Simulation summary

Task: estimate the PET-OMAD-S (machine-learned potential) result for TaWMo3 [Cm, monoclinic] (remark: without LO-TO splitting).
Answer: highest phonon wavenumber at q = 0 (without LO–TO splitting) 236 cm^-1

Task: estimate the PET-OMat-S (machine-learned potential) result for Ca2BiAs [P4/mmm, tetragonal] (remark: without LO-TO splitting).
Answer: highest phonon wavenumber at q = 0 (without LO–TO splitting) 165 cm^-1

Q: What does DFT-PBEsol give for TiNi6Ge6 [P6/mmm, hexagonal] (remark: without LO-TO splitting)?
A: The highest phonon wavenumber at q = 0 (without LO–TO splitting) is 362 cm^-1.

Task: estimate the rVV10 result for ThSe2Cl2 [C2/m, monoclinic] (remark: without LO-TO splitting).
Answer: highest phonon wavenumber at q = 0 (without LO–TO splitting) 264 cm^-1

Q: What does rVV10 give for Ni2SeS3 [P-3m1] (remark: without LO-TO splitting)?
A: The highest phonon wavenumber at q = 0 (without LO–TO splitting) is 333 cm^-1.

Task: estimate the MACE-MPA-0 (machine-learned potential) result for Hf2NiZnN [P4/nmm, tetragonal] (remark: without LO-TO splitting).
Answer: highest phonon wavenumber at q = 0 (without LO–TO splitting) 504 cm^-1

Task: estimate the DFT-PBEsol result for CsNaSb [I4/mmm, tetragonal] (remark: without LO-TO splitting).
Answer: highest phonon wavenumber at q = 0 (without LO–TO splitting) 206 cm^-1

Q: What does DFT-PBEsol give for Pb2HfRuO6 [I4/m, tetragonal] (remark: without LO-TO splitting)?
A: The highest phonon wavenumber at q = 0 (without LO–TO splitting) is 782 cm^-1.

Q: What does SevenNet-0 (machine-learned potential) give for Ba3LaO4 [C2/m, monoclinic] (remark: without LO-TO splitting)?
A: The highest phonon wavenumber at q = 0 (without LO–TO splitting) is 306 cm^-1.

Task: estimate the DFT-PBEsol result for TiCuSn4 [P4/mcc, tetragonal] (remark: without LO-TO splitting).
Answer: highest phonon wavenumber at q = 0 (without LO–TO splitting) 280 cm^-1

Task: estimate the PET-OMat-S (machine-learned potential) result for SrCaZn2Si2 [P-3m1, trigonal] (remark: without LO-TO splitting).
Answer: highest phonon wavenumber at q = 0 (without LO–TO splitting) 296 cm^-1

Q: What does MEAM (force field) give for VNi [P4/mmm] (remark: without LO-TO splitting)?
A: The highest phonon wavenumber at q = 0 (without LO–TO splitting) is 410 cm^-1.

Q: What does DFT-PBEsol give for Nb6CP2 [C2/m, monoclinic] (remark: without LO-TO splitting)?
A: The highest phonon wavenumber at q = 0 (without LO–TO splitting) is 619 cm^-1.

Task: estimate the DFT-PBEsol result for BeCd2SeTe2 [I-4m2, tetragonal] (remark: without LO-TO splitting).
Answer: highest phonon wavenumber at q = 0 (without LO–TO splitting) 446 cm^-1

Q: What does DFT-PBEsol give for SrPdZnGa2 [I-4m2] (remark: without LO-TO splitting)?
A: The highest phonon wavenumber at q = 0 (without LO–TO splitting) is 197 cm^-1.

Q: What does SevenNet-0 (machine-learned potential) give for ZrCrB [P4/nmm, tetragonal] (remark: without LO-TO splitting)?
A: The highest phonon wavenumber at q = 0 (without LO–TO splitting) is 470 cm^-1.